Simulation summary

NbIn2 (space group P4/mmm) by r²SCAN -> resistivity times mean free path, ρλ (in the basal plane) 13.81 10⁻¹⁶ Ω m², resistivity times mean free path, ρλ (along c) 96.21 10⁻¹⁶ Ω m²
tetragonal Zn2GeTe4 (space group I-42m), -1.5% uniaxial strain along [100] by HSE06 -> volume 31 Å³/atom